## the gas-phase dissociative electron attachment e⁻ + Au(N2) → Au⁻ + N2
CCSD(T)//ωB97X-D3(BJ) results
remark: not checked against measurements
thermochemical threshold energy at 0 K: -2.26 eV

## monoclinic HfO2 (P21/c), Ti on Hf's site next to interstitial H, in its lowest form at each charge
HSE06 hybrid DFT results
remark: the pair may not be bound; the supercell may bias an open shell's anisotropy; it may have changed its form; not checked against measurements
change in formation energy at -2% biaxial strain in the (001) plane (charge -2, Fermi level at the valence band top): 154 meV